Calculated properties

Q: What does HSE06 give for the strontium chromium oxide SrCrO4 (I41/amd)?
A: The average electron effective mass is 1.37 mₑ.

Task: estimate the r2SCAN result for Ga2AlN2P (Cm).
Answer: average electron effective mass 0.37 mₑ

Q: What does LDA+SOC give for Fr2KYBr6 (Fm-3m)?
A: The average electron effective mass is 0.30 mₑ.

Task: estimate the HSE06 result for the cesium potassium cobalt hydride Cs2KCoH6 (Fm-3m).
Answer: average electron effective mass 1.06 mₑ

Q: What does TASK give for Al2S2Te (I41md)?
A: The average electron effective mass is 0.47 mₑ.

Q: What does PBEsol give for Ba8Si3GeO16 (Pm)?
A: The average electron effective mass is 0.49 mₑ.

Q: What does r2SCAN+rVV10 give for Zr2HgI2Br2 (C2/m)?
A: The average electron effective mass is 0.94 mₑ.

Task: estimate the HSE06+D3(BJ) result for ordered SnSe0.75S1.25 (Cm).
Answer: average electron effective mass 0.47 mₑ

Q: What does PBEsol give for InAl5P4As2 (P3m1)?
A: The average electron effective mass is 0.33 mₑ.

Task: estimate the PBEsol result for Sc2SnGeO7 (Cm).
Answer: average electron effective mass 0.51 mₑ

Q: What does r2SCAN+D3(BJ)-ATM give for Al3Ga2NPAs3 (Cm)?
A: The average electron effective mass is 0.15 mₑ.

Task: estimate the PBEsol result for the zinc hafnium nitride ZnHfN2 (I-42d).
Answer: average electron effective mass 0.60 mₑ

Task: estimate the r2SCAN result for ordered Sc0.5In0.5N (C2/m).
Answer: average electron effective mass 0.48 mₑ

Task: estimate the r2SCAN result for the barium copper silver oxide Ba2CuAgO3 (Cm).
Answer: average electron effective mass 0.84 mₑ

Q: What does r2SCAN give for the silver indium gallium oxide Ag3InGa2O6 (C2/m)?
A: The average electron effective mass is 0.33 mₑ.

Q: What does r2SCAN give for ordered Mg0.2Zn0.8Te0.8S0.2 (I-4)?
A: The average electron effective mass is 0.14 mₑ.

Task: estimate the r2SCAN result for Sc2In2GaN5 (R3m).
Answer: average electron effective mass 0.51 mₑ

Q: What does rSCAN give for CsRbLi4AsP (Pmm2)?
A: The average electron effective mass is 0.28 mₑ.

Task: estimate the TASK result for CdSn2I6 (C2/m) (remark: doubtful).
Answer: average electron effective mass 0.55 mₑ

Q: What does HSE06 give for the magnesium tin chloride MgSnCl6 (R-3)?
A: The average electron effective mass is 0.70 mₑ.

Q: What does PBEsol give for hexagonal Na3P (P63/mmc)?
A: The average electron effective mass is 0.08 mₑ.

Q: What does OFR2 give for Hg2SiS4 (I-42m)?
A: The average electron effective mass is 0.20 mₑ.

Q: What does HLE16 give for the sodium lanthanum osmium hydride NaLaOsH6 (F-43m) (remark: doubtful)?
A: The average electron effective mass is 7.56 mₑ.

Task: estimate the HSE06 result for the barium strontium tantalum sulfide Ba3SrTa2S9 (P-3m1).
Answer: average electron effective mass 0.36 mₑ